Computed values

According to r²SCAN with HSE06 band edges, Y on the Ca site in CaY2S4 (space group Pnma) (remark: further charges may be stable) has a donor level (+1/0) above E_v of 2.43 eV and a donor level (+1/0) below E_c of 0.03 eV. At the r²SCAN level, the CaSnO2S (100) surface (space group P4mm) (outermost layer CaO, subsurface SnOS and, on the other side, outermost layer SnOS, subsurface CaO) shows a mean surface excess energy per unit area of 1.02 J m-2, an occupied surface-state level above the bulk VBM of 0.70 eV, an offset of the empty surface band minimum below the bulk CBM of 0.21 eV and a mean surface stress (f_xx + f_yy)/2 (tension positive) of 0.3 N/m. At the r²SCAN level, a hole trapped by its own lattice distortion in AgInS2 (space group Pna21) (remark: no self-trapped carrier was found) shows a trapping energy of 0.00 eV. According to HSE, a substitutionally disordered alloy of Sc0.75Y0.25VO4 (space group I41/amd) has a calculated bandgap of 4.22 eV. According to HSE, the Mg-Mg pair (Mg_C–Mg_C) in diamond (C) (remark: Mg_C–Mg_C(+2) is lower with its parts further apart; Mg_C–Mg_C(+2) may not be converged; a lower state of Mg_C–Mg_C(+2) may be missing) has a pairing energy (p-type limit, E_F = E_v, energy released on pairing) of 3.10 eV. According to r²SCAN, the La-H pair (La_Hf–H_i) in zircon-type HfSiO4 has a pairing energy (La_Hf^{-1} + H_i^{+1} → (La_Hf-H_i)^{0}, energy released on pairing) of 0.50 eV and a pairing energy (La_Hf^{-1} + H_i^{-1} → (La_Hf-H_i)^{-2}, energy released on pairing) of -0.04 eV. According to r²SCAN, the Mg-Zr pair (Mg_Sc–Zr_Sc) in cubic Sc2O3 (space group Ia-3) has a metastable acceptor level (0/−1) above E_v of 4.59 eV and a metastable double acceptor level (−1/−2) above E_v of 4.58 eV. According to r²SCAN, the NiPdP (0001) surface (space group P-62m) (outermost layer Ni3P2, subsurface Pd3P and, on the other side, outermost layer Pd3P, subsurface Ni3P2) has a mean surface excess energy per unit area of 1.17 J m-2 and a mean surface stress (f_xx + f_yy)/2 (tension positive) of 1.9 N/m.